DFT results

When AgAlGeO₄ in I4̄, no. 82 (ε_biax = +1.2% in the (001) plane) is calculated with HLE17 (remark: doubtful), the direction-averaged hole mass mh (harmonic mean) is 4.501 m0.

When lithium zirconium cobalt silicide (LiZrCoSi) in P4̄3m, no. 215 is calculated with optB86b-vdW (remark: doubtful: it includes the strain energy of another functional's geometry), the energy relative to the ordered F4̄3m structure is 181.8 meV/atom.

We ran MACE-MPA-0 (machine-learned potential) on BaBiCuS3 in Cmcm (remark: without LO-TO splitting) and found that its top zone-centre optical mode is 291 cm-1.

When iron nickel telluride (FeNi₂Te₄) in C2/m, no. 12 (biaxially strained by +1% in the (100) plane, cell otherwise fixed) is calculated with PBEsol, the nearest-neighbor distance averaged over all atoms is 2.566 Å, the minimum first-shell distance around Ni is 2.557 Å and the longest Ni bond length in the first coordination shell is 2.741 Å.

We ran WC on Fe-langasite Sr₃Fe₃Si₂SbO₁₄ (120° magnetic order) and found that its net magnetic moment μ is 0.0 Bohr magnetons per atom.

We ran r²SCAN on InGa3AsBi3 in Amm2 and found that its bulk modulus B0 is 45 GPa.

We ran LDA on Si2CO6 in C222 (remark: doubtful: it includes the strain energy of another functional's geometry) and found that its E_form is -2.3 eV atom⁻¹.

We ran r²SCAN on Y2NiPdAs2 in Pmc21 (-0.8% uniaxial strain along [010]) and found that its longest Ni bond length in the first coordination shell is 2.328 Å and its average lateral strain is 0.307 %.